Computed values

DFT (LDA) gives a two-dimensional (2D) nanosheet of epsilon-GaSe (4L) an electron affinity of 4.19 eV. Experimentally, GaSe (phase not stated) has an electron affinity of 3.35 eV. DFT-PBE predicts that B27 TiSi(010) (7.3 Å thick) has a surface energy of 1.91 J/m2.